Sc2GaN3 (space group I4/mmm, tetragonal), +1% (001) biaxial strain by HSE → computed Eg 1.52 eV
ZrAu4 (space group I4/m, tetragonal), with the lattice vectors of TiAu4 by r²SCAN → density of states within about 0.2 eV of the Fermi energy 0.351 states/eV per atom
CsIBr2 (space group P63/mmc, hexagonal) by HSE → cell volume per atom 62.6 Å3/atom
R-phase BiFeO3, under uniaxial strain of -1.5% in the [0001] direction, other dimensions fixed by TM (remark: doubtful: the cell isn't fully relaxed) → magnetic moment per atom 0.00 μ_B/atom; vs experiment: BiFeO3 (perovskite): saturation moment per atom 0.01 μB (in a saturating field, 5 K, weak ferromagnetism of canted antiferromagnet, epitaxial film, SQUID magnetometry)
RuPt5 (space group C2/m, monoclinic) by PET-MAD-S 1.6 (machine-learned potential) → bulk modulus B 226 GPa
Mg3Ir2RhGa3 (space group P-62m) by PBEsol+DMFT → largest screened d-shell local moment in the paramagnetic phase 0.045 Bohr magnetons, largest equal-time local magnetic moment of any d shell 1.104 Bohr magnetons, QP mass enhancement 1.015
alpha-quartz SiO2 (space group P3221) by LDA → static relative permittivity 4.8; vs experiment: static permittivity 4.5 (quartz, approximate)
Y2InCu3O6 (space group C2/m, monoclinic), pressurized to 8 GPa by GGA-PBEsol → cell volume per atom 13.8 Å3/atom
ordered Cd0.5Zn0.5SiP2 (space group I-4, tetragonal) by GGA-PBEsol → electron effective mass m* 0.46 m_0
CuInSSe (space group I212121, orthorhombic) by HSE → formation energy per atom -0.61 eV per atom
InS (space group Pnnm, orthorhombic), -4.5% (010) biaxial strain by GGA-PBEsol (remark: doubtful: it relaxed to a cell whose proportions differ from the given one's by over 8%) → min. optical phonon freq. at Γ (imag. as negative) 39.81 cm^-1, average ε∞ 12.32, directionally averaged long-wavelength refractive index 3.510
BaZrF6 (space group Fm-3m), on the lattice of SrZrF6 by GGA-PBEsol → computed lowest direct bandgap 7.409 eV
Mn4C5 (space group I4/m, tetragonal) by HSE → computed Eg 0.00 eV
Al4NAs3 (space group Amm2, orthorhombic), +3% (010) biaxial strain by GGA-PBEsol (remark: without LO-TO splitting) → highest-frequency Γ mode without LO–TO splitting 547 cm^-1
Ti2Mn2Ru (space group R-3m, rhombohedral) by GGA-PBEsol → formation energy per atom -0.16 eV per atom
PbSiS4 (space group I-4) by optB88-vdW (remark: doubtful: it relaxed to a cell whose proportions differ from the given one's by over 8%) → formation energy per atom -0.50 eV per atom